DFT results

PET-OMAD-S (machine-learned potential) run on ordered Si0.375Ge0.625 (space group Pmm2, no. 25), neutral V_Ge (site 3 of 4), Ge-rich limit, 32-atom supercell under +0.75% (100) biaxial strain ({110} of the parent cubic lattice) finished: formation energy = 2.81 eV